{"formula": "NiSi", "sg": "P4/nmm", "xc": "PET-OMat-S (machine-learned potential)", "lowest q = 0 optical phonon frequency ν_opt (minus sign if imaginary) [cm⁻¹]": 181.7}
{"formula": "tetragonal aluminium phosphide", "sg": "#136", "xc": "BLYP", "lowest q = 0 optical phonon frequency ν_opt (minus sign if imaginary) [cm⁻¹]": 64.48}